Calculated properties

We ran r²SCAN+rVV10 on a sheet of HfZr2Se6 (P-31m) (1 layer) and found that its ionization potential (IP) is 5.85 eV.
We ran r2SCAN on Ta_{W} (next to 4 Mo and 4 W) in ordered W0.5Mo0.5 (C2/m, #12) (substitution level 1/12) and found that its density of states N(E) averaged over approximately E_F ± 0.4 eV is 0.494 states/eV per atom.
When a (111)-oriented surface of cesium titanium(IV) chloride (Cs2TiCl6) (Fm-3m, #225) (5.9 Å thick) is calculated with PBE (remark: doubtful: it includes the strain energy of another functional's geometry), the γ_surf is 0.04 J/m^2.
When a two-dimensional structure of TiPtSe2Te2 is calculated with r2SCAN, the lattice constant a is 3.754 angstrom, the cell parameter along the b axis is 6.291 angstrom, the nearest-neighbor distance averaged over all atoms is 2.548 angstrom, the distance between the outermost atomic planes is 3.314 angstrom and the average distance from Ti to its 8 nearest neighbors is 2.791 angstrom.
When a (010)-oriented surface of hafnium orthosilicate (HfSiO4) (Cmmm, #65) (13.0 Å thick) is calculated with BLYP, the ionization potential (IP) is 7.05 eV.
We ran PBE+D3(BJ) on a two-dimensional structure of ordered CuS0.5Te0.5 (P4mm, #99) (layer number N = 1) and found that its density of states N(E) averaged over approximately E_F ± 0.2 eV is 0.515 states/eV per atom.
We ran LDA on TiIrBr6 (C2/c) (remark: doubtful: it includes the strain energy of another functional's geometry) and found that its E_f is -1.07 eV/atom.
We ran PBEsol on HfSiC2(11-20) (P63mc, #186) (6.7 Å thick) and found that its E_vac − E_CBM is 2.85 eV.
We ran LDA on a (0001)-oriented surface of stannic oxide (SnO2) (P3221, #154) (10.6 Å thick) and found that its E_vac − E_CBM is 6.16 eV. In experiments on SnO2 (P42/mnm), the electron affinity is 4.8 eV.
When ordered Mg0.4Zn0.6S(11-20) (R3m, #160) (3.9 Å thick) is calculated with r2SCAN (remark: doubtful: it includes the strain energy of another functional's geometry), the γ_surf is 0.48 J/m^2.
We ran r2SCAN on A15 niobium stannide (Pm-3n, #223) and found that its ρ_calc is 8.853 g/cm^3, its nearest-neighbor distance averaged over all atoms is 2.729 angstrom, its lattice constant a is 5.303 angstrom and its average distance from Sn to its 12 nearest neighbors is 2.964 angstrom. Experiment gives it a density of 8.92 g/cm³ (Cr3Si type, from X-ray cell, X-ray density) and a = 5.281 Å (beta-tungsten type, single crystal, cubic phase, above 43 K transformation, x-ray diffraction).
We ran PET-OMat-S (machine-learned potential) on Co3NiAg4Cu8 (P3m1, #156) and found that its Debye characteristic temperature from elastic data is 316.0 K.